formula & symmetry & case & functional & remark & result \\
\hline
AlSbAs2 & Cm & - & hybrid DFT (HSE06) & doubtful & mean Fermi velocity 11.73 10⁵ m/s \\
PtRhIn2 & P4/mmm, tetragonal & - & vdW-DF3-opt1 & doubtful & mean Fermi velocity 6.187 10⁵ m/s \\
NaLaYAg & P4mm, tetragonal & - & DFT (r2SCAN) & doubtful & mean Fermi velocity 2.711 10⁵ m/s \\
V2MoCu & Fm-3m, cubic & - & PBEsol+SOC & doubtful & mean Fermi velocity 2.254 10⁵ m/s \\
ZnSbAs2 & Cm, monoclinic & - & DFT (LDA) & doubtful & mean Fermi velocity 7.327 10⁵ m/s \\
MgScPtRh & F-43m & - & DFT (r2SCAN) & - & mean Fermi velocity 4.212 10⁵ m/s; Drude plasma energy (mean over directions) 4.723 eV; resistivity times mean free path, ρλ (mean over directions) 12.97 10⁻¹⁶ Ω m² \\
MgIn3 & Pm-3m, cubic & - & PBEsol+SOC & doubtful & mean Fermi velocity 12.61 10⁵ m/s \\
LaZrPd2 & P4/mmm, tetragonal & - & hybrid DFT (HSE06) & doubtful & mean Fermi velocity 5.041 10⁵ m/s \\
LaAlGe & P-6m2, hexagonal & - & HISS & doubtful & mean Fermi velocity 5.113 10⁵ m/s \\
NiPtCuAl & Pmmm, orthorhombic & - & LDA (VWN) & doubtful & mean Fermi velocity 4.287 10⁵ m/s \\
Mn2CoGe & F-43m, cubic & -3% biaxial strain in the (001) plane & DFT (r2SCAN) & doubtful: the run may have ended in a false, metastable or unconverged electronic or spin state & mean Fermi velocity 4.190 10⁵ m/s; largest spin moment on one atom 3.796 μB \\
WMoNi2 & Pm & - & AM05 & doubtful & mean Fermi velocity 3.129 10⁵ m/s \\